compound; space group; system; theory; remark; result
Ba2Ag2O3; C2/m; -; r2SCAN; doubtful; mh* (harmonic average over directions) 1.853 m_e
ZrTiTe4Br4; C2; -; LDA; -; V/N 26.8 A^3/atom
As2Ca2Sr; P-3m1; -; mBEEF; -; mh* (harmonic average over directions) 0.679 m_e
HfS4Se2V2; P-3m1; -; HSE06+SOC; -; "largest single-site spin moment (m_max) 1.345 μ_B; magnitude of the largest atomic orbital magnetic moment 0.017 μ_B"
CuGdO2; P63/mmc; P = 3 GPa; r2SCAN; -; V/N 15.6 A^3/atom
STe2Zr; P21/m; -; r²SCAN+D3(BJ); -; average distance between S and its 4 nearest neighbours 2.725 Å
B2AsSb; P-4m2; +3% shear strain between [100] and [001]; PET-OMat-S (machine-learned potential); -; "average κL at 300 K 242.9 W/mK; in-plane (⊥ c) lattice thermal conductivity at 300 K 277.4 W/mK; lattice thermal conductivity κL along c at 300 K 173.9 W/mK; directionally averaged lattice thermal conductivity at 300 K without isotope scattering 305.1 W/mK"
ordered Mg0.5Zn0.5O; P-4m2; -; RPA@r²SCAN; -; formation energy from the elements -2.33 eV per atom
C4Ca3Fe4La; I4mm; under biaxial strain of -1.5% in the (100) plane, other dimensions fixed; optB88-vdW; -; calculated band gap 0.00 eV
C4Si3Ta; P3m1; -; HSE06; doubtful: it includes the strain energy of another functional's geometry; formation energy from the elements -0.09 eV per atom
rock-salt BaO; Fm-3m; -; PBEsol; -; V/N 20.7 A^3/atom
RuAgCu2; Pmm2; -; PBEsol; without LO-TO splitting; highest Γ-point phonon frequency 232 cm-1